- Σ3(111) GB in Ir with O segregated to the large-volume substitutional site in a 2-fold supercell: PET-MAD (a learned potential) GB segregation energy E_seg per defect -0.749 eV, excess volume 0.843 angstrom
- substitutional Se on Si site 2 (1 Ge and 3 Si neighbors) in layer 3 of the a-Ti0.50(Si,Ge)0.50/Si0.5Ge0.5 interface (sample 13): DFT-r2SCAN change in volume relative to the undoped structure 8.68 Å3, residual energy (dopant removed) 0.00095 eV, abs(ΔV) remaining after removal of the dopant 0.096 Å3